Task: estimate the r²SCAN+U result for NpPdCd2O6 (No. 12).
Answer: atomic volume 13.9 A^3/atom

Task: estimate the r²SCAN+rVV10 result for HgCs2SeBr6 (No. 139).
Answer: atomic volume 35.7 A^3/atom

Task: estimate the r²SCAN+U result for PuBa2LiO6 (No. 225).
Answer: atomic volume 14.5 A^3/atom

Q: What does r²SCAN+rVV10 give for DyNd3Tl4S8 (No. 166)?
A: The atomic volume is 27.1 A^3/atom.

Task: estimate the DFT (r2SCAN) result for Pt2PdCr (No. 123).
Answer: atomic volume 14.8 A^3/atom

Q: What does DFT (r2SCAN) give for RhThSiH (No. 129)?
A: The atomic volume is 15.8 A^3/atom.

Task: estimate the DFT (r2SCAN) result for Au3IrSr2Ge4 (No. 115).
Answer: atomic volume 20.8 A^3/atom

Task: estimate the DFT (r2SCAN) result for AlIn2La3 (No. 164).
Answer: atomic volume 30.0 A^3/atom

Q: What does r²SCAN+U give for PdMnLi4O6 (No. 5)?
A: The atomic volume is 8.6 A^3/atom.

Task: estimate the DFT (r2SCAN) result for Rh2NiSr4C5 (No. 12).
Answer: atomic volume 18.6 A^3/atom

Q: What does DFT (r2SCAN) give for MgNiZn11 (C2/m)?
A: The atomic volume is 14.5 A^3/atom.

Task: estimate the DFT (r2SCAN) result for AlGaLa6 (No. 139).
Answer: atomic volume 33.0 A^3/atom